Simulation summary

When Sc₅Ru₃ (space group P6₃/mcm) is calculated with optB88-vdW (remark: doubtful: it includes the strain energy of another functional's geometry), the energy of formation is -0.5 eV per atom.